First-principles data

[LAK on r2SCAN geometries] a-InGaZnO4 (low density, 5.24 g/cc), Zn atom (bonded to 4 O; 3.79 Å from the defect) at an O vacancy holding one H (charge -1; as H on metal; the missing O was bonded to 1 In and 2 Zn; nearest metals In at 1.7 Å, Zn at 1.8 Å, Zn at 1.9 Å, Zn at 2.5 Å and Zn at 3.2 Å) (remark: such values missed their lab check; a learned potential made the glass; metals trap two of the electrons, and in HSE06 such forms are almost never as stable as charge +1): ⁶⁷Zn NQCC (C_Q) = -28.6 MHz
[HSE06 on r2SCAN geometries] In-Zn-O in the amorphous phase (In:Zn at. ratio 1:3), Zn atom (bonded to 4 O; 3.62 Å from the defect) at an O vacancy (charge 0; the missing O was bonded to 4 Zn; nearest metals Zn at 1.5 Å, Zn at 1.9 Å, Zn at 2.2 Å, Zn at 2.3 Å and Zn at 3.3 Å) (remark: such values missed their lab check; a learned potential made the glass; includes a lasting rearrangement of the glass): ⁶⁷Zn NQCC (C_Q) = -18.5 MHz
[HSE06 on r2SCAN geometries] Ga-Zn-O in the amorphous phase (Ga:Zn at. ratio 1:2), Zn atom (bonded to 4 O; 2.94 Å from the defect) at an O vacancy holding two H (charge +2; as one H on metal and a hydroxyl; the missing O was bonded to 1 Ga and 3 Zn; nearest metals Ga at 1.9 Å, Zn at 1.9 Å, Zn at 2.1 Å, Zn at 2.8 Å and Zn at 3.3 Å) (remark: such values missed their lab check; a learned potential made the glass): ⁶⁷Zn NQCC (C_Q) = -34.2 MHz